Formula	Space group	System	Method	Remark	Result	observed
Ba₃SiO	Imma, No. 74	neutral vacancy on the barium sublattice (site 1 of 2), 30-atom cell	r2SCAN	doubtful: the moment doesn't fit the electron count, so bands are partly filled on this k-mesh	total spin magnetic moment of the cell 0.994 μB; maximum local spin moment 0.328 μB	-
β-CuI	P3̄m1, No. 164	2D sheet, 3 layers	r2SCAN+D3(BJ)	-	CBM depth below vacuum 2.60 eV	CuI (F-43m): electron affinity 3 eV
SrCo₂Ga₃	Cmcm, No. 63	substitutional iron impurity at the cobalt site, 1 in 8	HSE06	-	spin polarisation of the electronic states near the Fermi level -8.80 %; maximum local spin moment 2.945 μB	-
PtSe2	-	Cl substituting for Se in a sheet, 7.14% Cl	optPBE-vdW	doubtful	WF 4.76 eV	-
Sc₆Ga₂N	Fm3̄m, No. 225	substitutional mercury impurity at the gallium site, 1 in 8	PBEsol	-	substitution energy 0.00 eV	-
Tl₂CuAsO₄	P2₁, No. 4	neutral vacancy on the thallium sublattice (3-fold site), 32-atom cell, from the pure elements	r2SCAN	doubtful: it includes the strain energy of another functional's geometry	formation energy 1.97 eV	-
Y₄IrIn	F4̄3m, No. 216	substitutional palladium impurity at the iridium site, 1 in 4	r2SCAN	-	a-axis length 13.71 Å; mean dopant-site bond length (CN = 6) 2.885 Å; volume change per atom 0.519 %	-
MgPtSn	P6̄2m, No. 189	(101̄0) facet, 17.2 Å film	r2SCAN	-	average nearest-neighbor distance 2.726 Å; height difference between the highest and lowest nuclei in the film 16.05 Å; shortest interatomic contact 2.579 Å	-
GeSiO₄	P4̄2₁m, No. 113	(001) facet, 5.6 Å film	r2SCAN	-	theoretical VBM–CBM gap 3.65 eV	-
Cd8SeSTe6	Pm	-	PBEsol	-	mean separation ⟨d⟩ between sulfur and its 4 closest neighbors 2.605 Å; mean separation ⟨d⟩ between selenium and its 4 closest neighbors 2.696 Å	-
LaRu₂SiAs	I4mm, No. 107	(100) facet, 10.5 Å film	r2SCAN+SOC	-	mean density of states in a window of roughly ±0.2 eV centred on E_F 0.483 states/eV per atom	-
Fr₂Pd₃Te₄	Fmmm, No. 69	(110) facet, 6.0 Å film	PET-MAD-S 1.6 (machine-learned potential)	-	E_surf 0.47 J/m²	-
Ti₄AlSiC₂	P6̄m2, No. 187	substitutional hafnium impurity at the titanium site (site 1 of 2), 1 in 16	r2SCAN+D3(BJ)	-	substitution energy 0.25 eV	-
Cd₅S₃Se₂	Immm, No. 71	(100) facet, 7.7 Å film	r2SCAN+SOC	-	valence band maximum below the vacuum level 5.35 eV	-
CaPd₂NiGa₄	R3̄m, No. 166	-	PBEsol	-	a-axis length 4.173 Å; lattice parameter c 26.50 Å; theoretical density 7.359 g/cm³; average nearest-neighbor distance 2.595 Å; shortest interatomic contact 2.518 Å	-
Y₅CuGa₄	P4/mmm, No. 123	(110) facet, 9.8 Å film	r2SCAN	-	E_surf 1.07 J/m²	-